formula & symmetry & system & experiment & theory & remark & result \\
\hline
anti-K2NiF4-type Sr$_{4}$Sb$_{2}$O & - & (001) surface & - & DFT-r2SCAN & - & surface energy 0.42 J/m2 \\
B$_{2}$S$_{2}$O$_{9}$ & C2 & - & - & r2SCAN+rVV10 & - & volume 10.4 Å³/atom \\
α-GaLiO$_{2}$ & - & - & GaLiO2 (Pna21): band gap 5.2 eV & DD-r2SCANH with spin-orbit coupling & - & computed band gap 7.52 eV \\
α-quartz SiO$_{2}$ & - & (10$\bar{1}$1) surface & SiO2 (amorphous): ionisation energy 9.4 eV & DFT-r2SCAN & - & ionization energy 8.31 eV \\
AlIn$_{2}$K$_{3}$Te$_{6}$ & I4/mcm & (100) surface & - & r2SCAN+rVV10 & - & surface energy 0.30 J/m2 \\
MgCoAlO4 & Imma & - & - & DFT-r2SCAN & - & density 4.39 g/cm³; energy above competing phases -1 meV/atom; cohesive energy 5.60 eV/atom \\
Al$_{3}$Co$_{2}$La & Cmcm & (100) surface & - & DFT-r2SCAN & - & work function 3.11 eV \\
TiW3 & Fm-3m & - & - & DFT-r2SCAN & - & mean energy of a set of vacancies 3.45 eV \\
Gd16VSi7O40 & P1 & - & - & DFT-r2SCAN & the magnetic order is undecided & net magnetic moment 0.02 μB/atom \\
wurtzite-stannite MgCu$_{2}$SiS$_{4}$ & - & - & density 3.392 g/cm³ (orthorhombic, from X-ray cell) & DFT-r2SCAN & - & density 3.43 g/cm³; energy above competing phases 2 meV/atom; cohesive energy 4.09 eV/atom \\
Pt$_{18}$Te$_{17}$ & Cm & - & - & r2SCAN+rVV10 & - & shear modulus 25 GPa; Young's modulus 65 GPa \\
magnesium nickel iron oxide Mg6NiFeO8 & I4/mmm & - & - & r2SCANh & - & density 4.34 g/cm³; energy above competing phases 22 meV/atom \\